First-principles data

## native-oxide model for ruthenium consisting of a disordered RuO2 layer on Ru(0001) with 3.8 OH per square nanometre, tricarbonyl(trimethylenemethane)ruthenium adsorbed on a full inhibitor layer of pyridine (bound by pyridine → pyridine*; 1.9 per nm²), less one molecule per cell,, in-plane cell area 1.57 nm²
r²SCAN+rVV10 results
remark: one patch of a glass that a learned potential made
minimum Ru(molecule)–O(surface) distance: 2.18 angstrom
minimum C(molecule)–Ru(surface) distance: 2.13 angstrom
z-position of the precursor Ru relative to the top heavy atom of the undisturbed layer: -2.6 angstrom
sum of the Bader net atomic charges over the adsorbed molecule: 0.50 e